DFT results

r²SCAN+rVV10 predicts that a free-standing (110) film of 6 cation layers cut from tetragonal (P42/nmc) ZrO2 (indexed on a 3.6 × 3.6 × 5.2 Å cell, 2×1 cell, bare, held to its symmetry) (remark: not checked against measurements; keeps its phase only while its symmetry is held) has a ⟨q_Bader⟩ of cations in cation layer 1 (surface layer = 1, average of both faces) of 2.60 e, a ⟨q_Bader⟩ of cations in cation layer 2 (surface layer = 1, average of both faces) of 2.67 e and a ⟨q_Bader⟩ of cations in cation layer 3 (surface layer = 1, average of both faces) of 2.68 e.
r²SCAN+rVV10 predicts that a slab model of the tetragonal HfO2 (110) surface (P42/nmc, free-standing, 2 cation layers) (indexed on a 3.6 × 3.6 × 5.2 Å cell, bare, held to its symmetry) (remark: not checked against measurements; keeps its phase only while its symmetry is held) has a ⟨q_Bader⟩ of cations in cation layer 1 (surface layer = 1, average of both faces) of 2.55 e.